Simulation summary

Calculations on an O atom (neighbours Ga at 1.84 Å (which has 4 O), Ga at 1.88 Å (4 O), Zn at 1.98 Å (4 O); 3.63 Å from the defect) at an O vacancy (charge 0; the missing O was bonded to 2 Ga and 1 Zn; nearest metals Ga at 1.3 Å, Ga at 1.3 Å, Zn at 3.0 Å, Zn at 3.0 Å and Zn at 3.5 Å) in amorphous In-Ga-Zn oxide (In:Ga:Zn = 1:3:6) (1 eV broadening, energy scale calibrated to ZnO's measured peak) with LAK with a full core hole on r2SCAN geometries (remark: not checked against measurements; a learned potential made the glass; includes a lasting rearrangement of the glass) yield a peak cross-section of the O K-edge absorption (1st of 3 peaks) of 1.13 Mb, a peak cross-section of the O K-edge absorption (2nd of 3 peaks) of 1.05 Mb and a peak cross-section of the O K-edge absorption (3rd of 3 peaks) of 0.46 Mb.
Calculations on an O atom (neighbours Zn at 1.99 Å (which has 4 O), Zn at 2.01 Å (4 O), Zn at 2.11 Å (4 O), In at 2.18 Å (6 O)) in a-In–Ga–Zn–O with cation ratio In:Ga:Zn = 1:1:4 (sample 4, generated by quenching, no defect introduced, smeared by 1 eV, energy axis anchored to the peak position measured for ZnO) with LAK with a full core hole on r2SCAN geometries (remark: not checked against measurements; a learned potential made the glass) yield a peak cross-section of the O K-edge absorption (1st of 3 peaks) of 1.10 Mb, a peak cross-section of the O K-edge absorption (2nd of 3 peaks) of 0.72 Mb and a peak cross-section of the O K-edge absorption (3rd of 3 peaks) of 0.39 Mb.
Calculations on an O atom (neighbours Ga at 1.86 Å (which has 5 O), Ga at 1.88 Å (4 O), Ga at 1.90 Å (5 O)) in Ga2O3 in the amorphous state (quench 4, defect-free, rearranged to lower energy, 1 eV broadening, energies calibrated to expt. ZnO peak) with r2SCAN with a full core hole (remark: not checked against measurements; a learned potential made the glass) yield a peak cross-section of the O K-edge absorption (1st of 3 peaks) of 0.85 Mb, a peak cross-section of the O K-edge absorption (2nd of 3 peaks) of 1.39 Mb and a peak cross-section of the O K-edge absorption (3rd of 3 peaks) of 0.60 Mb.
Calculations on an O atom (neighbours Ga at 1.86 Å (which has 4 O), Zn at 1.99 Å (4 O), Zn at 2.05 Å (4 O), Zn at 2.14 Å (4 O)) in a-In–Ga–Zn–O with cation ratio In:Ga:Zn = 5:1:6 (sample 3, generated by quenching, no defect introduced, smeared by 1 eV, energy axis anchored to the peak position measured for ZnO) with r2SCAN with a full core hole (remark: not checked against measurements; a learned potential made the glass) yield a peak cross-section of the O K-edge absorption (the only peak) of 1.61 Mb.
With LAK with a full core hole on r2SCAN geometries, we obtain for an O atom (neighbours Ga at 1.84 Å (which has 4 O), Ga at 1.87 Å (4 O), In at 2.18 Å (6 O)) in amorphous InGaZnO4 of low density (5.53 g/cm³) (defect-free, quenched sample 4, 1 eV broadening, energy scale calibrated to ZnO's measured peak) (remark: not checked against measurements; a learned potential made the glass) a peak cross-section of the O K-edge absorption (1st of 3 peaks) of 0.97 Mb, a peak cross-section of the O K-edge absorption (2nd of 3 peaks) of 1.16 Mb and a peak cross-section of the O K-edge absorption (3rd of 3 peaks) of 0.40 Mb.
With r2SCAN with half a core hole, we obtain for an O atom (neighbours In at 2.09 Å (which has 5 O), In at 2.12 Å (5 O), In at 2.23 Å (7 O)) in In2O3 in the amorphous state (sample 1, generated by quenching, no defect introduced, smeared by 1 eV, energy axis anchored to the peak position measured for ZnO) (remark: not checked against measurements; a learned potential made the glass) a peak cross-section of the O K-edge absorption (1st of 3 peaks) of 1.17 Mb, a peak cross-section of the O K-edge absorption (2nd of 3 peaks) of 1.02 Mb and a peak cross-section of the O K-edge absorption (3rd of 3 peaks) of 0.53 Mb.
With r2SCAN with a full core hole, we obtain for an O atom (neighbours Ga at 1.87 Å (which has 4 O), Ga at 1.92 Å (3 O), In at 2.09 Å (5 O); 2.3 Å from the defect) at an O vacancy (charge 0; the missing O was bonded to 1 In, 1 Ga and 1 Zn; nearest metals Ga at 1.4 Å, Zn at 1.6 Å, In at 2.4 Å, Ga at 3.1 Å and In at 3.4 Å) in a-In–Ga–Zn–O with cation ratio In:Ga:Zn = 1:3:2 (broadened by 1 eV, energy scale aligned to the experimental peak of ZnO) (remark: not checked against measurements; a learned potential made the glass) a peak cross-section of the O K-edge absorption (1st of 3 peaks) of 1.07 Mb, a peak cross-section of the O K-edge absorption (2nd of 3 peaks) of 0.74 Mb and a peak cross-section of the O K-edge absorption (3rd of 3 peaks) of 0.43 Mb.
With r2SCAN with half a core hole, we obtain for an O atom (of a hydroxyl; neighbours Zn at 2.01 Å (which has 5 O), Zn at 2.04 Å (4 O), Zn at 2.08 Å (5 O); H at 1.007 Å; 1.01 Å from the defect) at interstitial H (charge +1; as a hydroxyl; nearest metals Zn at 2.3 Å, Zn at 2.3 Å, Zn at 2.5 Å, In at 2.6 Å and In at 2.7 Å) in a-In–Ga–Zn–O with cation ratio In:Ga:Zn = 3:1:2 (broadened by 1 eV, energy scale aligned to the experimental peak of ZnO) (remark: not checked against measurements; a learned potential made the glass) a peak cross-section of the O K-edge absorption (the only peak) of 1.43 Mb.
With r2SCAN with half a core hole, we obtain for an O atom (neighbours Ga at 1.82 Å (which has 4 O), Zn at 1.90 Å (5 O), Zn at 2.03 Å (4 O), Zn at 2.22 Å (5 O)) in a-In–Ga–Zn–O with cation ratio In:Ga:Zn = 1:1:2 (sample 4, generated by quenching, no defect introduced, smeared by 1 eV, energy axis anchored to the peak position measured for ZnO) (remark: not checked against measurements; a learned potential made the glass) a peak cross-section of the O K-edge absorption (1st of 4 peaks) of 0.94 Mb, a peak cross-section of the O K-edge absorption (2nd of 4 peaks) of 1.07 Mb, a peak cross-section of the O K-edge absorption (3rd of 4 peaks) of 1.01 Mb and a peak cross-section of the O K-edge absorption (4th of 4 peaks) of 0.54 Mb.
With LAK with a full core hole on r2SCAN geometries, we obtain for an O atom (neighbours In at 2.02 Å (which has 5 O), In at 2.14 Å (6 O), In at 2.14 Å (6 O)) in a-In–Ga–Zn–O with cation ratio In:Ga:Zn = 2:1:1 (sample 2, generated by quenching, no defect introduced, smeared by 1 eV, energy axis anchored to the peak position measured for ZnO) (remark: not checked against measurements; a learned potential made the glass) a peak cross-section of the O K-edge absorption (1st of 4 peaks) of 0.85 Mb, a peak cross-section of the O K-edge absorption (2nd of 4 peaks) of 0.74 Mb, a peak cross-section of the O K-edge absorption (3rd of 4 peaks) of 0.70 Mb and a peak cross-section of the O K-edge absorption (4th of 4 peaks) of 0.39 Mb.
Calculations on an O atom (neighbours Ga at 1.93 Å (which has 5 O), Zn at 2.02 Å (5 O), In at 2.24 Å (6 O), In at 2.26 Å (6 O)) in a-In–Ga–Zn–O with cation ratio In:Ga:Zn = 4:2:3 (sample 2, generated by quenching, no defect introduced, smeared by 1 eV, energy axis anchored to the peak position measured for ZnO) with r2SCAN with a full core hole (remark: not checked against measurements; a learned potential made the glass) yield a peak cross-section of the O K-edge absorption (1st of 2 peaks) of 0.99 Mb and a peak cross-section of the O K-edge absorption (2nd of 2 peaks) of 0.88 Mb.
Calculations on an O atom (neighbours In at 2.12 Å (which has 5 O), In at 2.17 Å (6 O), In at 2.20 Å (6 O), In at 2.30 Å (6 O)) in amorphous In-Ga oxide (In:Ga = 1:1) (defect-free, quenched sample 3, 1 eV broadening, energy scale calibrated to ZnO's measured peak) with r2SCAN with a full core hole (remark: not checked against measurements; a learned potential made the glass) yield a peak cross-section of the O K-edge absorption (1st of 3 peaks) of 1.24 Mb, a peak cross-section of the O K-edge absorption (2nd of 3 peaks) of 0.87 Mb and a peak cross-section of the O K-edge absorption (3rd of 3 peaks) of 0.71 Mb.